First-principles data

formula, space group, system, functional, remark, calculated energy gap [eV], experimental value
MgAgCd2Te4, Ama2, -, HSEsol, -, 0.00, -
HfVS3Te, P3m1, "(0001) biaxial strain, ε = +3%", hybrid DFT (HSE06), -, 0.00, -
YAgPb, P63/mmc, -, hybrid DFT (HSE06), -, 0.00, -
Mg2LiAlTe4, I-42m, -, DD-r2SCANH, -, 3.82, -
Pb7S2Se2Te3, C2/m, -, hybrid DFT (HSE06), -, 0.87, -
BaSrAgBi, F-43m, "+2% biaxial strain parallel to (111), zero out-of-plane strain", AM05, doubtful: the gap is so narrow that the bands may be crossed or inverted, 0.05, -
Pb2ZnO2Cl2, C2/m, +1.5% biaxial strain in the (001) plane, hybrid DFT (HSE06), -, 3.47, -
Pt2NiAgTi8, P2/m, -, hybrid DFT (HSE06), -, 0.00, -
Ru2Cu3, R-3m, -, HSEsol, -, 0.00, -
AgInSeTe, R3m, -1.2% biaxial strain in the (0001) plane, DFT (r2SCAN), -, 0.00, -
MgScPd2, Cmmm, -, DFT (PBEsol), -, 0.00, -
InB3N4, Amm2, "(010) biaxial strain, ε = +0.75%", B1WC, -, 1.94, -
MgHg2Hf3Ti3Ag3, Cmm2, "ε_[010] = -0.5%, uniaxial", hybrid DFT (HSE06), -, 0.00, -
Li8SnGeO8, Amm2, -, DD-RSH-CAM, -, 7.23, -
AgSbS2, Pnma, -, DD-r2SCANH, -, 1.93, AgSbS2 (phase not stated): band gap 1.73 eV
Sr2LaNbO6, C2/m, -, mBJ, -, 4.17, -